DFT results

| crystal | symmetry | theory | remark | mixing energy relative to Ru and Rh in the Fm-3m structure [meV/atom] |
|---|---|---|---|---|
| RhRu | P4/mmm | PBEsol+D3(BJ)-ATM | doubtful | -6.693 |